HF adsorbed on bare Al(111), coverage 0.91 per nm², intact
functional: r2SCAN+rVV10
deformation energy of the surface: 0.00 eV
deformation energy of the adsorbate: 0.01 eV
interaction energy of the deformed adsorbate and surface: -0.18 eV
nonlocal dispersion term of the adsorption energy: -0.04 eV
zero-point energy change on adsorption: 0.01 eV
highest harmonic wavenumber of the adsorbate: 3758 cm-1

a-In–Ga–Zn–O with cation ratio In:Ga:Zn = 2:2:1, O atom (bonded to 2 In and 1 Ga at 1.84 to 2.20 Å), undefected host, quenched structure no. 3
functional: HSE06 on r2SCAN geometries
remark: such values missed their lab check; a learned potential made the glass
quadrupole coupling C_Q of ¹⁷O: 5.59 MHz

gas-phase dissociation Sn(vinyl)4 → Sn(vinyl)3 + C2H3
functional: ωB97M-V//ωB97X-D3(BJ)
remark: not checked against measurements
bond dissociation energy at 0 K: 3.27 eV

a-In–Ga–Zn–O with cation ratio In:Ga:Zn = 1:1:2, O atom (bonded to 1 In and 3 Zn at 1.92 to 2.31 Å), undefected host, quenched structure no. 3
functional: LAK on r2SCAN geometries
remark: such values missed their lab check; a learned potential made the glass
quadrupole coupling C_Q of ¹⁷O: -1.11 MHz

Ru 2-atom cluster on dimerized Si(100)-(2×1) carrying a single H on every dimer atom, energetically lowest form found, including reactive binding to the surface
functional: HSE06+D3(BJ)//r2SCAN+rVV10
remark: the same calculation in r2SCAN+rVV10 missed its lab check; an atom lies within the surface; it reacts with the surface, and a lower structure may well be missing
binding energy per atom against isolated adatoms (positive if bound): 0.22 eV
binding energy per atom against free atoms (positive if bound): 4.38 eV

organosilica glass (SiCOH) with Si:CH3 = 3:1 (model composition Si30C10O55H30), reaction Si-O + NH3 → Si-NH2 + H-O of one molecule with one Si-O bond, attack on the Si of an SiO4 unit at one 1.62 Å bond chosen for a low saddle point, leaving O shared by 2 Si with a bridging angle of 122°
functional: r2SCAN on r2SCAN+rVV10 geometries
remark: the same calculation in r2SCAN+rVV10 missed its lab check on reaction energies; the glass is a bond-switching model
reaction energy (from the free gas and the empty glass, negative if favourable): 0.38 eV

Ru on Ta's site in amorphous Ru50Ta50, mean over sites
functional: r2SCAN
remark: not checked against measurements; a learned potential made the glass; only 1 site gave a value; sites were chosen for an easy hop of the host's atom
binding energy to a neighbouring Ta vacancy (positive if they attract): -0.03 eV

antipolar orthorhombic (Pbca) Hf0.5Zr0.5O2 with Sm on 6.25% of the cation sites and compensating vacancies on 1.56% of the O sites, stress-free, one quasi-random Hf15Zr15Sm2O63 cell
functional: LDA
remark: not checked against measurements
shortest edge of the pseudocubic cell: 4.990 Å
middle edge of the pseudocubic cell: 5.049 Å
longest edge of the pseudocubic cell: 5.212 Å